Calculated properties

Calculations on an O atom (bonded to 3 Ga; 3.52 Å from the defect) at an O vacancy holding one H (charge -1; as H on metal; the missing O was bonded to 2 Ga and 1 Zn; nearest metals Zn at 1.6 Å, Ga at 1.8 Å, Ga at 1.9 Å, Zn at 3.2 Å and In at 3.3 Å) in amorphous InGaZnO4 with r²SCAN (remark: such values missed their lab check; a learned potential made the glass; it may ionize in a larger cell; metals trap two of the electrons, and in HSE06 such forms are almost never as stable as charge +1) yield a quadrupole coupling C_Q of ¹⁷O of 5.66 MHz and a field-gradient asymmetry η of 0.51.